* SiI3CH3 adsorbed on Si-terminated tetragonal MoSi2(112): RPBE//rev-vdW-DF2 (remark: the same calculation in rev-vdW-DF2 missed its lab check) adsorption energy (negative if bound) 0.30 eV, formation energy (against CH4(g), SiH4(g), HI(g) and H2(g)) -1.28 eV
* clean W(110) surface, H2O adsorbed on a full inhibitor layer of ethanol (bound by EtOH → C2H5O* + ½ H2; 6.7 per nm²), 1.48 nm² surface unit cell, gas-phase pressure of 10 Pa: transition-state theory on optB88-vdW//r2SCAN+rVV10 (remark: r2SCAN+rVV10 missed its lab check on layers' densities and losses; includes a rearrangement of the surface) log10 of the equilibrium fractional coverage by the intact molecule, ignoring reactions (250 °C) -9.2
* gas-phase dissociative electron attachment e⁻ + SnCl3(NMe2) → SnCl2(NMe2)⁻ + Cl: PBE0-D3(BJ)//ωB97X-D3(BJ) (remark: not checked against measurements) thermochemical threshold energy at 0 K 0.21 eV
* reaction Ni(iPr-amd)2(g) → Ni(s) + 2 CH3CH(CH3)NC(CH3)NC(CH3)CH3(g) + H2(g), iPr-amd: N,N'-diisopropylacetamidinate: RPBE//rev-vdW-DF2 (remark: this method missed its lab check, putting depositions too far uphill) electronic reaction energy 0.09 eV, reaction free energy with each gas at 1 bar (200 °C) -1.93 eV, reaction free energy with each gas at 1 bar (300 °C) -2.29 eV, reaction free energy with each gas at 1 bar (400 °C) -2.64 eV
* bare monoclinic HfO2(-111), recoil ejection of O from the surface, kick along the outward normal to the O atom, which has 2 O-Hf bonds to the surface and is outermost, 1.31 nm² cell at 0 K: HSE06 on r2SCAN geometries (remark: not checked against measurements) frozen-atom removal energy (to take neutral O far away with every atom frozen) 9.53 eV
* amorphous SiO₂ with a surface OH density of 4.1 nm⁻², band of the Si-O stretch of OH bonded to Si (mixed with the motion of the slab's own bonds; the lower in wavenumber of 2 such; 2 modes per cell) at the reacting site after the step O-H* + O-HfCl3* → (O)2HfCl2* + HCl (earlier: HfCl4 binds at O-H and loses Cl as HCl), lateral cell size 1.5 nm²: PBEsol (remark: one small patch, and a learned potential made the glass; the product may have lower forms) mean length of the stretching bonds 1.627 Å
* amorphous In-Ga-Zn oxide (In:Ga:Zn = 2:1:1), H atom (neighbours Ga at 1.63 Å (which has 3 O), Ga at 1.79 Å (4 O); nearest O at 2.41 and 2.48 Å) at an O vacancy holding one H (charge -1; as H on metal; the missing O was bonded to 2 Ga and 1 Zn; nearest metals Ga at 1.7 Å, Ga at 1.9 Å, Zn at 2.4 Å, Ga at 2.6 Å and Ga at 3.7 Å): LAK on r2SCAN geometries (remark: such values missed their lab check, which had only other elements; a learned potential made the glass; the structure isn't a minimum in HSE06; metals trap two of the electrons, and in HSE06 such forms are almost never as stable as charge +1) quadrupole coupling C_Q of ²H 0.096 MHz, field-gradient asymmetry η 0.06
* the gas-phase ligand exchange Ir(Me-amd)(CO)2 + BH3 → IrH(CO)2 + BH2N(C(CH3)(NCH3))(CH3), Me-amd: N,N'-dimethylacetamidinate: transition-state theory with Eckart tunneling on ωB97M-V//ωB97X-D3(BJ) (remark: not checked against measurements; in ωB97M-V at 300 °C it's limited by the products' separation, so only an upper bound; overstated, as the saddle lies below the reactants; the pair may be trapped as a complex) log10 of the rate constant in cm³ molecule⁻¹ s⁻¹ (100 °C, high-pressure limit) -11.9, log10 of the rate constant in cm³ molecule⁻¹ s⁻¹ (200 °C, high-pressure limit) -10.8, log10 of the rate constant in cm³ molecule⁻¹ s⁻¹ (300 °C, high-pressure limit) -10.1, log10 of the rate constant in cm³ molecule⁻¹ s⁻¹ (400 °C, high-pressure limit) -9.7
* a-In–Ga–Zn–O with cation ratio In:Ga:Zn = 2:3:1, O atom (neighbours Ga at 1.87 Å (which has 4 O), Ga at 1.88 Å (4 O), Zn at 2.03 Å (4 O); 2.4 Å from the defect) at interstitial H (charge 0; as H on metal; nearest metals Zn at 1.8 Å, Ga at 2.2 Å, In at 2.5 Å, Ga at 3.2 Å and Ga at 3.4 Å): HSE06 on r2SCAN geometries (remark: a learned potential made the glass; the structure isn't a minimum in HSE06; this form is never the stable one in HSE06) isotropic ¹⁷O hyperfine coupling -21.9 MHz, principal ¹⁷O hyperfine value (smallest in size) -12.7 MHz, principal ¹⁷O hyperfine value (middle in size) -13.4 MHz, principal ¹⁷O hyperfine value (largest in size) -39.5 MHz
* a shorted capacitor of polar (Pca21) HfO2 (111) between V-ended VN(111) electrodes, 6 cation planes thick, rock-salt VN strained to fit the film, abrupt single-domain model, polarization counted from cubic fluorite, at the interface that the polarization points toward: r2SCAN+rVV10 (remark: not checked against measurements; the electrode is strained by up to 7.3%; an electrode reconstructed) areal density of contacts from the film's O to the electrode's V 17.8 per nm², shortest length of contacts from the film's O to the electrode's V 2.06 Å, mean length of contacts from the film's O to the electrode's V 2.18 Å, areal density of contacts from the film's Hf to the electrode's V 37.9 per nm², shortest length of contacts from the film's Hf to the electrode's V 2.69 Å, mean length of contacts from the film's Hf to the electrode's V 3.25 Å
* otherwise clean Si(111)-2x2 adatom structure, reaction Cl* + H* → HCl(g) (recombinative desorption) at an adatom and the nearest rest atom (Ge-Cl and Ge-H), 1.54 nm² slab cell: r2SCAN+rVV10 zero-point correction to the activation barrier -0.11 eV, zero-point correction to the reaction energy (to the separated products) -0.07 eV
* rutile SnO2 [P42/mnm], Ir on Sn's site, with the pure elements as reservoirs: rev-vdW-DF2 with HSE06 band edges (remark: not checked against measurements) formation energy with Fermi level in mid gap 2.44 eV, most stable charge with Fermi level in mid gap 1 e
* gaseous MoCpH(CO), name: carbonyl(cyclopentadienyl)hydridomolybdenum: ωB97X-D3(BJ) zero-point energy 2.748 eV
* bixbyite indium oxide, interstitial Zn, in the q = +2 charge state: r²SCAN distance from Zn to O (the 3 nearest O) 2.09 Å, stretching force constant between Zn and O (the 3 nearest O) 2.6 eV/Å², distance from Zn to O (the 4th to 6th nearest O) 2.29 Å, stretching force constant between Zn and O (the 4th to 6th nearest O) -0.5 eV/Å², distance from Zn to In (the nearest In) 2.60 Å, stretching force constant between Zn and In (the nearest In) 6.1 eV/Å²
* neutral Ne atom interacting with a neutral K atom in vacuum, ΔE = E_pair − ΣE_atom, lowest electronic state identified: scalar-relativistic MP2 (remark: not checked against measurements) interaction energy (0.4 Å apart) 913.1 eV, interaction energy (0.45 Å apart) 691.3 eV, interaction energy (0.5 Å apart) 517.2 eV, interaction energy (0.6 Å apart) 288.4 eV, interaction energy (0.7 Å apart) 169.2 eV, interaction energy (0.8 Å apart) 105.7 eV
* In-Ga-O in the amorphous phase (In:Ga at. ratio 2:1), O atom (neighbours Ga at 1.87 Å (which has 4 O), Ga at 1.88 Å (3 O), Ga at 2.10 Å (6 O); 2.67 Å from the defect) at an O vacancy (charge +1; the missing O was bonded to 2 In and 2 Ga; nearest metals Ga at 1.8 Å, In at 2.5 Å, Ga at 2.6 Å, In at 2.8 Å and Ga at 3.4 Å): LAK on r2SCAN geometries (remark: not checked against measurements; a learned potential made the glass; it may ionize in a larger cell; this form is never the stable one in HSE06) isotropic ¹⁷O hyperfine coupling -87.0 MHz, principal ¹⁷O hyperfine value (smallest in size) -75.0 MHz, principal ¹⁷O hyperfine value (middle in size) -75.0 MHz, principal ¹⁷O hyperfine value (largest in size) -110 MHz